Calculated properties

* tetragonal CaTiO3 perovskite, -1.5% [001] uniaxial strain: HSE06 (remark: doubtful) effective mass of electrons 0.75 mₑ
* Ca2AsI (P3m1), +3.38% shear strain between [0001] and [1-100]: PBEsol+D3(BJ)+SOC (remark: doubtful) effective mass of electrons 0.76 mₑ